Crystal	Space group	Case	Functional	Density of states within about 0.2 eV of the Fermi level [states/eV per atom]
Cu2Al5	I4/mmm	-0.75% biaxial strain in the (100) plane	WC	0.365
rhombohedral Hf5C4O	No. 166	under uniaxial strain of -3% in the [11-20] direction	rev-vdW-DF2	0.281